Computed values

## C16 FeZr2
HISS results
density of states within about 0.4 eV of the Fermi level: 0.664 states/eV per atom

## rock-salt InP (Fm-3m)
PBEsol results
remark: doubtful
density of states within about 0.4 eV of the Fermi level: 0.495 states/eV per atom

## TiSe2 (Pbcn), -2.4% biaxial strain in the (001) plane, other dimensions held
vdW-DF-C09 results
remark: doubtful
density of states within about 0.4 eV of the Fermi level: 0.403 states/eV per atom

## Pt2S3SeTaTe2 (Cm)
r2SCAN+D3(BJ) results
density of states within about 0.4 eV of the Fermi level: 0.385 states/eV per atom
highest zone-centre vibration of the computed cell: 380.9 cm⁻¹
energy of mixing from TaPt2S3Se3 and TaPt2S3Te3 in the Cm structure: -14.65 meV/atom

## MnPb2 (I4/mcm)
HSE06 results
remark: not the ground state
density of states within about 0.4 eV of the Fermi level: 0.464 states/eV per atom
spin polarisation near the Fermi level: -21.11 %
highest zone-centre vibration of the computed cell: 181.9 cm⁻¹
largest spin moment on one atom: 4.518 μB

## Lu6P3Se2Te (C2/m)
PBEsol results
density of states within about 0.4 eV of the Fermi level: 0.306 states/eV per atom
shear modulus (Hill average): 57.84 GPa
Young's modulus (Hill average): 142.6 GPa
Poisson's ratio (Hill average): 0.233
longitudinal speed of sound in a polycrystal: 4.268 km/s
transverse speed of sound in a polycrystal: 2.520 km/s

## hcp Ag (P63/mmc)
BEEF-vdW results
density of states within about 0.4 eV of the Fermi level: 0.280 states/eV per atom
highest zone-centre vibration of the computed cell: 151.1 cm⁻¹
Drude plasma energy (mean over directions): 8.863 eV
Drude plasma energy (in the basal plane): 8.860 eV
Drude plasma energy (along c): 8.870 eV
resistivity times mean free path, ρλ (mean over directions): 8.850 10⁻¹⁶ Ω m²
experiment: Ag (Fm-3m): plasma energy 9.17 eV (Drude fit to measured dielectric function), plasma energy 9 eV, plasma energy 9.01 eV

## antiperovskite Ti3InC (Pm-3m)
HSE06 results
density of states within about 0.4 eV of the Fermi level: 0.468 states/eV per atom

## barium rhodium germanide (BaRhGe3) (Fmm2)
HSE06 results
density of states within about 0.4 eV of the Fermi level: 0.354 states/eV per atom

## tantalum carbide (Ta2C) (Fd-3m)
r2SCAN+SOC results
density of states within about 0.4 eV of the Fermi level: 0.597 states/eV per atom

## barium strontium copper oxide (Ba2SrCu3O6) (C2/m), +0.8% biaxial strain parallel to (100)
r2SCAN+SOC results
remark: doubtful: the average over energy may be far from the value at the Fermi level itself, and can even change the other way
density of states within about 0.4 eV of the Fermi level: 0.205 states/eV per atom

## AlB2-type B2Ti (P6/mmm)
HSE06 results
density of states within about 0.4 eV of the Fermi level: 0.113 states/eV per atom

## MnCoRuSn intermetallic (Pmmm)
r2SCAN results
density of states within about 0.4 eV of the Fermi level: 0.679 states/eV per atom
spin polarisation near the Fermi level: -4.58 %
highest zone-centre vibration of the computed cell: 275.9 cm⁻¹
largest spin moment on one atom: 3.755 μB
energy of mixing from MnCo2Sn and MnRu2Sn in the P4/mmm structure: 32.62 meV/atom

## hafnium niobium tantalum germanide (HfNbTa2Ge2) (Cmcm), pressure: 2.5 GPa
HSE06 results
density of states within about 0.4 eV of the Fermi level: 0.313 states/eV per atom

## MnP-type PdSn
revTPSS results
density of states within about 0.4 eV of the Fermi level: 0.271 states/eV per atom

## MgMn4Sn (F-43m)
HSE06 results
density of states within about 0.4 eV of the Fermi level: 0.807 states/eV per atom